Simulation summary

Crystal	Case	Theory	Remark	ΔE relative to wurtzite [meV per formula unit]
layered hexagonal AlN alloyed with Be and Sn (8.33% and 8.33% of the cation sublattice, respectively), flat layers imposed	zero stress, one Al40Be4Sn4N48 special quasirandom structure (SQS)	DFT-LDA	not checked against measurements	226.2